DFT results

WRu8 in I4/mmm by PET-OMat-S (machine-learned potential) → shear modulus (Hill average) 150.2 GPa, Young's modulus (Hill average) 383.7 GPa, elastic constant C11 528.9 GPa, elastic constant C12 108.7 GPa, elastic constant C13 227.1 GPa, elastic constant C33 406.3 GPa
Sn3As2Se6 in No. 147 by PET-MAD-S 1.6 (machine-learned potential) → shear modulus (Hill average) 13.12 GPa, Young's modulus (Hill average) 34.79 GPa, elastic constant C11 49.62 GPa, elastic constant C12 28.86 GPa, elastic constant C13 25.08 GPa, elastic constant C33 44.05 GPa
ordered AgAl0.5In0.5STe in No. 5 by PET-MAD-S 1.6 (machine-learned potential) → shear modulus (Hill average) 9.68 GPa, Young's modulus (Hill average) 27.18 GPa, Poisson's ratio (Hill average) 0.404, longitudinal speed of sound in a polycrystal 3.405 km/s, transverse speed of sound in a polycrystal 1.369 km/s, elastic Debye temperature 153.5 K
Hf2PtNiSi2 in R3m, on the lattice of Ti2PtNiSi2 by DFT (PBEsol) → shear modulus (Hill average) 95.82 GPa, Young's modulus (Hill average) 256.4 GPa, elastic constant C11 386.4 GPa, elastic constant C12 205.4 GPa, elastic constant C13 194.8 GPa
NaCl-type HgS by r2SCAN meta-GGA (remark: doubtful) → shear modulus (Hill average) 16.94 GPa, Young's modulus (Hill average) 47.38 GPa, Poisson's ratio (Hill average) 0.398, longitudinal speed of sound in a polycrystal 3.299 km/s, transverse speed of sound in a polycrystal 1.358 km/s, elastic Debye temperature 165.8 K; vs observed: HgS (cinnabar, P3121): longitudinal speed of sound = 2.4 km/s, transverse speed of sound = 1.27 km/s; HgS (phase not stated): Debye temperature = 152 K (calorimetric, extrapolated to 0 K)
Rh-Ru-Al compound Rh5RuAl6 in No. 65 by PET-OMat-S (machine-learned potential) → shear modulus (Hill average) 112.3 GPa, Young's modulus (Hill average) 282.1 GPa, Poisson's ratio (Hill average) 0.256, longitudinal speed of sound in a polycrystal 6.547 km/s, transverse speed of sound in a polycrystal 3.750 km/s, elastic Debye temperature 521.3 K
Sc5Sb4Te in No. 87 by PET-OMat-S (machine-learned potential) → shear modulus (Hill average) 33.40 GPa, Young's modulus (Hill average) 85.50 GPa, elastic constant C11 132.8 GPa, elastic constant C12 37.63 GPa, elastic constant C13 22.76 GPa, elastic constant C33 150.2 GPa
MgPb2Si2O7 in No. 113, on the lattice of Ca2MgSi2O7 by DFT (PBEsol) → shear modulus (Hill average) 40.53 GPa, Young's modulus (Hill average) 108.0 GPa, elastic constant C11 158.7 GPa, elastic constant C12 80.48 GPa, elastic constant C13 81.35 GPa
Cu2InLaCa2Se6 in No. 6 by SevenNet-l3i5 (machine-learned potential) → shear modulus (Hill average) 16.95 GPa, Young's modulus (Hill average) 44.97 GPa, Poisson's ratio (Hill average) 0.327, longitudinal speed of sound in a polycrystal 3.571 km/s, transverse speed of sound in a polycrystal 1.812 km/s, elastic Debye temperature 206.6 K
calcium magnesium lead phosphide CaMgPb2P4 in No. 82 by PET-MAD-S 1.6+D3(BJ) (machine-learned potential) → shear modulus (Hill average) 15.10 GPa, Young's modulus (Hill average) 41.24 GPa, elastic constant C11 71.27 GPa, elastic constant C12 44.70 GPa, elastic constant C13 45.99 GPa, elastic constant C33 52.54 GPa
Nb-Fe compound Nb5Fe in No. 12 by SevenNet-l3i5 (machine-learned potential) → shear modulus (Hill average) 23.12 GPa, Young's modulus (Hill average) 66.49 GPa, Poisson's ratio (Hill average) 0.438, longitudinal speed of sound in a polycrystal 5.006 km/s, transverse speed of sound in a polycrystal 1.665 km/s, elastic Debye temperature 218.2 K
Mn-Fe-Pd compound Mn2Fe3Pd2 in No. 107 by PET-OMat-S (machine-learned potential) → shear modulus (Hill average) 51.83 GPa, Young's modulus (Hill average) 138.2 GPa, elastic constant C11 186.9 GPa, elastic constant C12 89.08 GPa, elastic constant C13 132.2 GPa, elastic constant C33 174.2 GPa